Within r2SCAN+rVV10, a slab model of the tetragonal ZrO2 (101) surface (P42/nmc, free-standing, 6 cation layers) (Miller indices referred to the 3.6 × 3.6 × 5.2 Å cell, 2 H2O per face, 1 Sr_Zr + 1 V_O per 45 Å² surface cell, dopants in the middle layers) (remark: not checked against measurements; includes a rearrangement of a face) is found to have a dopant formation energy with rock-salt SrO as source and monoclinic ZrO2 as sink of 0.575 eV per Sr.

Within one-shot HSE06 on r2SCAN+rVV10 orbitals and geometries, an isolated MgO(100) slab of 7 cation planes built from the B1 (Fm-3m) phase (3×3 cell, bare, 1 Sr_Mg per 79 Å² cell, dopants in the outermost cation layer) (remark: not checked against measurements) is found to have a solution energy (taking up rock-salt SrO and giving off rock-salt MgO) of 0.199 eV per Sr.